Task: estimate the PBE0-D3(BJ) result for the gas-phase reaction MgBr → Mg + Br.
Answer: reactant Mg-Br distance to the leaving group 2.363 angstrom, summed Wiberg-Mayer bond order to the departing ligand 0.39, relaxed force constant of the dissociating bond 145 N/m, QTAIM charge of the leaving ligand in the reactant -0.85 e and electronic dissociation energy to unrelaxed fragments 280 kJ mol⁻¹